Computed values

Ba3Mg4Zn2Sb6 (space group P31m), -0.8% uniaxial strain along [11-20] by DFT (r2SCAN) → computed smallest direct gap 0.994 eV
tetragonal K2InH5 (space group P4/mmm) by DFT-LDA → computed smallest direct gap 1.086 eV